First-principles data

| crystal | symmetry | functional | result |
|---|---|---|---|
| triclinic BaCaBiAmO6 | P-1, triclinic | r²SCAN | nearest neighbours (Am–O) 2.10 Å; nearest neighbours (Bi–O) 2.27 Å; nearest neighbours (Ca–O) 2.34 Å; nearest neighbours (Ba–O) 2.65 Å |
| tetragonal FrAcF4 | P4/mmm, tetragonal | HSE | calculated band gap 7.37 eV |
| La2Rh3Ge5 | Ibam | r²SCAN | field gradient Vzz (La) -2.34 ×10²¹ V/m²; field gradient's asymmetry (La) 0.60; quadrupole coupling size (La) 11.7 MHz; highest NQR line (La) 2.40 MHz |
| cubic AuIn5Se8 | F-43m, cubic | r²SCAN+rVV10 | nearest neighbours (Au–Se) 2.57 Å; nearest neighbours (In–Se) 2.63 Å |
| cubic Ba4Nb3VO12 | Im-3m, cubic | r²SCAN+U | absorption of a small sphere in water (400 to 700 nm) 8.2 μm²/μm³; absorption of a small sphere in water (700 to 1350 nm) 16 μm²/μm³ |
| monoclinic AuSbSe3 | C2/m, monoclinic | r²SCAN+rVV10 | gap slope with pressure -162 meV/GPa; calculated gap slope with log volume 3.97 eV; calculated least direct gap slope with log volume 1.94 eV; hydrostatic bulk modulus 24.6 GPa |
| rhombohedral Ti2Fe3Ge | R-3m, rhombohedral | r²SCAN | nearest neighbours (Fe–Fe) 2.41 Å; nearest neighbours (Fe–Ge) 2.44 Å; nearest neighbours (Ti–Fe) 2.82 Å |
| AuBe5-type ZrNi5 | F-43m, cubic | r²SCAN | bulk modulus 197 GPa |